DFT results

HISS gives nitrogen substituting for oxygen in amorphous gallium zinc oxide with Ga:Zn = 1:5 (remark: a learned potential made the glass; not checked against measurements, and a related check on crystals missed) a standard deviation over sites of the transition level (+1/-1) of 0.38 eV and a standard deviation over sites of the transition level above valence band (+1/-1) of 0.40 eV.
HISS predicts that a-InGaZnO (In:Ga:Zn = 10:1:1) with one O atom replaced by Cl (remark: a learned potential made the glass; not checked against measurements; some sites trap no further electrons; some of its traps are shallow in r2SCAN, and may ionise in a larger cell) has a standard deviation over sites of the transition level (+1/-1) of 0.47 eV.